First-principles data

Calculations on Hf2Nb2VC5 [R3m] with DFT-LDA yield an electronic density of states near the Fermi level (within about 0.4 eV) of 0.350 states/eV per atom.
Calculations on the (010) surface of LaCO [C2/m] (5.9 Å film) with optB88-vdW yield an electron affinity χ of 1.70 eV.
Calculations on CaPd3Au2 [P6/mmm] with DFT-LDA yield an electronic density of states near the Fermi level (within about 0.4 eV) of 0.585 states/eV per atom.
Calculations on Ag_Te (6-fold site) in Te4O9 [R-3] (1 in 8) with MACE-MPA-0+D3(BJ) (machine-learned potential) yield a substitution energy of 6.78 eV.